Computed values

compound & functional & remark & log10(kf/s⁻¹) at 200 °C & log10(kf/s⁻¹) at 300 °C & log10(kf/s⁻¹) at 400 °C & common logarithm of the rate constant of the back reaction in s⁻¹ per site, at 300 °C and unit coverages \\
\hline
reaction Mo(HN(CH3)2)(N(CH3)2)3(NH2)* → Mo(N(CH3)2)3(NH2)* + HN(CH3)2* on Mo/N-terminated β-Mo2N(001) & harmonic transition-state theory on RPBE//rev-vdW-DF2 & the barrier may be too low, as DFT didn't follow the whole path & 10.9 & 11.6 & 12.1 & -3.5 \\